Simulation summary

At the vdW-DF2 level, Mo3VS8 [P-6m2] (+0.75% biaxial strain in the (0001) plane) shows a near-Fermi-level density of states (DOS, window half-width ≈ 0.4 eV) of 0.155 states/eV per atom, a spin polarization near the Fermi level of -25.33 %, a maximum spin magnetic moment on a single atom of 1.083 μ_B, a strain energy Es of 1.495 meV/atom and an average in-plane normal stress (+ tensile, − compressive) of 1.532 GPa. At the r2SCAN+rVV10 level, Ru2NiCu2Al5 [Cm] shows a formation energy of -0.4 eV/atom.